the Bethe-Salpeter equation (on r2SCAN's bands) gives ScTm₃S₆ [Ia3̄] (gap: HSE06) a lowest singlet exciton binding energy from the Bethe–Salpeter equation of 0.156 eV and an offset above S1 of the lowest singlet exciton that is not optically dark of 156 meV. the Bethe-Salpeter equation (on r2SCAN's bands) gives Ac₂O₂Se [P3̄m1] a lowest singlet exciton binding energy from the Bethe–Salpeter equation of 0.252 eV and an offset above S1 of the lowest singlet exciton that is not optically dark of 0.000 meV. the Bethe-Salpeter equation (on r2SCAN's bands) gives SnMgY₂O₆ [P2₁/c] a lowest singlet exciton binding energy from the Bethe–Salpeter equation of 0.373 eV, a splitting between the lowest singlet and the lowest bright exciton of 0.000 meV, an offset above S1 of the lowest singlet exciton that is not optically dark of 0.000 meV, a total oscillator strength f_tot of the first bright exciton of 1.00 per nm³, a lowest bright exciton oscillator strength for optimally polarised light of 3.0 per nm³ and an exciton singlet–triplet splitting of 106.8 meV.